{"compound": "Mg₃CdZn₂S₆", "space_group": "P3m1, trigonal", "method": "PET-MAD-S 1.6+D3(BJ) (machine-learned potential)", "bulk modulus [GPa]": 65}
{"compound": "CaPdAgZn", "space_group": "R3m", "method": "DFT-HSE06", "density of states within about 0.2 eV of the Fermi level [states/eV per atom]": 0.336, "mean Fermi velocity [10⁵ m/s]": 9.758}
{"compound": "C15 TiCr₂", "system": "(001)-plane biaxial strain: -1.5%", "method": "DFT-HSE06", "remark": "without LO-TO splitting", "highest zone-center phonon frequency [cm-1]": 421}
{"compound": "ScZr₂Al", "space_group": "P4/mmm, tetragonal", "method": "r2SCAN+rVV10", "calculated band gap [eV]": 0.0}